Formula	Symmetry	System	Functional	Result
HgGa₄P₄Se	R3m	-	DFT-PBEsol	softest optical mode frequency at q = 0 (negative if unstable) 22.87 1/cm
ordered In₀.₂₅Al₀.₇₅As	Pmm2	at the lattice parameters of InAl₃P₄	HISS	computed minimum vertical band gap 2.109 eV
BaB₂HfO₆	R3̄	-1% uniaxial strain parallel to [112̄0]	MACE-MPA-0+D3(BJ) (machine-learned potential)	softest optical mode frequency at q = 0 (negative if unstable) 72.60 1/cm
MgCd₂SeTe₂	Cm	under an applied pressure of 4 GPa	DFT-HSE06	computed energy band gap 2.17 eV